DFT results

HSE gives an O vacancy with added 2 H near the interface of SiO2 on Si(001) (model 3) (distance from interface 1 into the amorphous SiO2: 1.8 Å) (remark: one site in one model; the passivant doesn't stay bonded at the defect) a spin-only total magnetic moment of the supercell, charge state +1 of 1 Bohr magnetons and a largest atomic Hirshfeld spin population, on Si, charge state +1 of 0.45 Bohr magnetons.